Computed values

Within r²SCAN, boron at an interstitial site in fluorite CeO2 is found to have a shortest B–O bond length, q = +3 of 1.37 Å and a shortest B–O bond length, q = +2 of 1.37 Å.